Calculated properties

With mBJ, we obtain for MgCd3Te4 (R3m) a reciprocal of the direction-averaged inverse hole effective mass of 0.374 m₀. Calculations on K2NiF4-type calcium orthosilicate with B3LYP yield a computed smallest valence-to-conduction band gap at the same k-point of 7.309 eV. Calculations on CuGaMg4 (I422) (+2.4% equibiaxial strain in (110)) with DFT-HSE06 yield a computed energy band gap of 0.00 eV. With rev-vdW-DF2, we obtain for Bi3AsS3Te3 (Pm) (remark: doubtful: the gap is so narrow that the bands may be inverted) an electron band mass of 0.26 m₀.